DFT results

1. bare Ru(0001), surface Ru atom (bonded to 9 Ru, and to N of the adsorbate; 0.1 Å above the adsorbate-free surface's top heavy atom) beside intact adsorbed NEt3, coverage 0.99 per nm²: PBEsol ΔSCF on r²SCAN+rVV10 geometries (remark: its lab check passed, but had no case like this) BE(Ru 3d5/2) relative to the Fermi edge with single-line experimental calibration 279.79 eV, Ru 3d5/2 CLS relative to the substrate component -0.20 eV
2. bare RuAl(110) surface, surface Ru atom (bonded to 6 Al and 4 Ru, and to Ti of the adsorbate; 0.1 Å below the adsorbate-free surface's top heavy atom) beside reacted TiCl4 (split into Cl3Ti (on Al and Ru) and Cl (on Al and Ru)), θ = 1.00 nm⁻²: PBEsol ΔSCF on r²SCAN+rVV10 geometries (remark: its lab check passed, but had no case like this; its calibration, in a metal, may not carry over; other products may be lower) BE(Ru 3d5/2) relative to the Fermi edge with single-line experimental calibration 279.12 eV